We ran r2SCAN on r2SCAN+rVV10 geometries on the reaction Si-O + H2 → Si-H + H-O of one molecule with one Si-O bond in silicon oxycarbide (amorphous, 9 at% C, 0 at% H, model formula Si42C10O64) (for one 1.7 Å Si–O bond selected for low transition-state energy, attacked Si coordinated by 3 O and 1 C, leaving O by 2 Si, Si–O–Si angle 125°) (remark: barely checked against measurements; the glass is a bond-switching model; probably about 0.2 eV too low, to judge by coupled cluster on molecules) and found that its transition-state energy relative to the gas-phase molecule and pristine glass is 1.56 eV and its activation energy Ea from the lowest-energy pre-reaction state at the bond is 1.60 eV.

We ran rev-vdW-DF2 on r2SCAN+rVV10 geometries on the reaction Si-N + HF → Si-F + H-N of one molecule with one Si-N bond in amorphous hydrogenated silicon-rich nitride (SiN:H) with 13 atomic percent hydrogen (simulation cell Si52N56H16) (for one typical Si–N bond of length 1.75 Å, Si bound to 1 H and 3 N, departing N bound to 3 Si, Si–N–Si angles of 108° and 125° to this bond) (remark: barely checked against measurements; the glass is a bond-switching model; probably about 0.2 eV too low, to judge by coupled cluster on molecules; the attacked bond doesn't fully break) and found that its transition-state energy relative to the gas-phase molecule and pristine glass is 0.63 eV and its activation energy Ea from the lowest-energy pre-reaction state at the bond is 1.12 eV.

We ran optB88-vdW//r2SCAN+rVV10 on the reaction MoF6 → MoF5* + F* at a full inhibitor layer of 3-hexyne (bound by hexyne → C6H9* + ½ H2; 2.8 per nm²), less one molecule per cell, on pristine TiN(100) (lateral cell area: 1.78 nm²) (remark: not checked against measurements; an unconfirmed saddle; its electronic state is in doubt) and found that its ETS relative to the separated reactants is -3.95 eV, its activation energy from the adsorbed state is 0.43 eV and its transition-state destabilization by the inhibitor (positive if raised), inhibited minus uninhibited surface at their respective best sites is 0.01 eV.

When the reaction Si-H + H2S → Si-SH + H2 of one molecule with one Si-H bond in a-SiCN:H with 39 at.% H (modeled as Si36N22C28H54) (avg. over 3 typical bond sites) is calculated with PBE0-D3(BJ) on r2SCAN+rVV10 geometries (remark: barely checked against measurements; the glass is a bond-switching model; probably about 0.2 eV too low, to judge by coupled cluster on molecules), the transition-state energy relative to the gas-phase molecule and pristine glass is 1.78 eV and the activation energy Ea from the lowest-energy pre-reaction state at the bond is 2.23 eV.

We ran r2SCAN+rVV10 on the reaction C4H9* + NH3 → C4H10 + NH2* at a full inhibitor layer of butanethiol (bound by BuSH → C4H9* + S* + ½ H2; 2.7 per nm²) on bare W(110) (1.48 nm² cell) (remark: this method missed its lab check on layers' densities and losses) and found that its ETS relative to the separated reactants is 0.73 eV, its reaction energy before product desorption, relative to the separated reactants is -1.14 eV, its E(separated products) − E(separated reactants) is -0.63 eV and its energy cost of desorbing the volatile by-product is 0.51 eV.

When the reaction HfCp2Cl2 → C10H9Cl2Hf* + H* (by C-H scission; HfCp2Cl2 = dichlorobis(cyclopentadienyl)hafnium) at a full inhibitor layer of bis(dimethylamino)dimethylsilane (bound by SiMe2(NMe2)2 → SiC6H17N2* + ½ H2; 1.9 per nm²) on bare Ru(0001) surface (lateral cell area: 1.57 nm²) is calculated with r2SCAN+rVV10 (remark: not checked against measurements; an unconfirmed saddle; the inhibitors move aside, over an unknown barrier), the ETS relative to the separated reactants is 0.75 eV, the activation energy from the adsorbed state is 1.41 eV and the transition-state destabilization by the inhibitor (positive if raised), inhibited minus uninhibited surface at their respective best sites is 2.85 eV.

We ran rev-vdW-DF2//r2SCAN+rVV10 on the reaction [C4H9O3P]H* + Hf(NMe2)4 → [C4H9O3P]Hf(NMe2)3* + HNMe2 (Hf(NMe2)4 = tetrakis(dimethylamido)hafnium) at a full inhibitor layer of butylphosphonic acid (bound by BuPO3H2 + OH* → PC4H10O3* + H2O; 3.3 per nm²), less one molecule per cell, on amorphous HfO2 with 6.7 OH/nm² (lateral cell area: 1.19 nm²) (remark: not checked against measurements; from a constrained structure, not a true saddle; one patch of a glass that a learned potential made; the top may be a constrained point on the way into the layer; the true top may be higher) and found that its ETS relative to the separated reactants is -0.29 eV and its activation energy from the adsorbed state is 0.57 eV.

We ran rev-vdW-DF2//r2SCAN+rVV10 on the reaction N-H* + MoO2Cl2 → N-MoO2Cl* + HCl at a full inhibitor layer of CF3C2H4SH (bound by CF3C2H4SH + NH2* → C3H4SF3* + NH3; 3.4 per nm²) on NH2/NH-terminated amorphous Si3N4 (4.3 NH2/nm², 4.3 NH/nm²) (lateral cell area: 1.16 nm²) (remark: not checked against measurements; an unconfirmed saddle; its edge-sharing tetrahedra may be unusually reactive; one patch of a glass that a learned potential made; the slab has a lower form) and found that its ETS relative to the separated reactants is 1.05 eV and its activation energy from the adsorbed state is 1.46 eV.